DFT results

cubic Mo3Rh (Pm-3n) was studied in PET-OMAD-S (machine-learned potential), where its formation energy per atom equals 0.00 eV per atom.